Simulation summary

Task: estimate the HSE06 result for the (010) facet of magnesium lead selenide MgPb₄Se₅ (C2/m) (8.4 Å thick film).
Answer: IP 5.1 eV

Task: estimate the r2SCAN result for a (001) film of NiGaO3 (about 9 Å thick ({0001} on the underlying hexagonal axes), with In for the outermost Ga).
Answer: IP 4.6 eV

Task: estimate the r2SCAN result for La replacing Ca (next to 8 Ag) in Ca-Ag-Ga compound Ca₃Ag₂Ga (P4/mmm) (3.7% La-doped).
Answer: electronic density of states near the Fermi level (within about 0.4 eV) 0.589 states/eV per atom

Task: estimate the HSE06+D3(BJ) result for the bismuth bromide BiBr₃ (R3̄).
Answer: calculated E_gap 3.5 eV

Q: What does PBEsol give for a thin (001)-oriented layer of Ba-Ag-Sn compound Ba₃Ag₂Sn₂ (film thickness ~8 Å, plane indexed on the ordered lattice)?
A: The electronic density of states near the Fermi level (within about 0.2 eV) is 0.909 states/eV per atom.

Task: estimate the vdW-DF3-opt1 result for the (001) surface of InSeO3F (P-1) (13.1 Å film) (remark: doubtful: it includes the strain energy of another functional's geometry).
Answer: surface energy σ 0.4 J/m²

Task: estimate the HSE12s result for the potassium calcium bismuth iodide KCaBiI₆ (P312).
Answer: calculated minimum direct energy gap 3.671 eV

Task: estimate the r²SCAN+SOC result for Zn₃HgSSe₃ (Cm).
Answer: me* 0.10 m_e